Nb2Co2GaSb [I-42d]; SCAN; calculated minimum direct band gap: 1.044 eV
FeNi4Zn3 [#123], +2% equibiaxial strain in (001); SevenNet-l3i5 (machine-learned potential); strain energy per atom: 2.183 meV per atom; mean in-plane stress σ_∥ (positive = tensile): 1.288 GPa
CrZn [P4/nmm], spins up-down-up-down; HSEsol; calculated band gap E_g: 0.0 eV
C12H20CoN2O12 [C2/m]; HLE16; max. atomic spin moment m_s: 2.696 μ_B
Na4SrCS [#187]; DFT (LDA); average DOS within approximately ±0.2 eV of the Fermi level: 0.227 states/eV per atom
CuSn [#139]; optB88-vdW; average DOS within approximately ±0.2 eV of the Fermi level: 0.355 states/eV per atom; avg. Fermi velocity v_F: 10.24 10⁵ m/s
InAl5As5Sb [Cm], +1.6% uniaxial strain along [010]; PBEsol+D3; calculated band gap E_g: 1.1 eV
Mo5Ni6Al [#71]; DFT-r2SCAN; Debye temperature derived from elastic moduli: 426.9 K